Simulation summary

## TiZr2S2Se4 in P3m1, biaxial ε_∥ = -2%, (0001) plane
LDA results
DOS within ~0.2 eV of E_F: 0.203 states/eV per atom

## Bi4Sc2O9 in C2/m
MACE-MPA-0 (machine-learned potential) results
remark: without LO-TO splitting
highest-frequency Γ mode without LO–TO splitting: 603 1/cm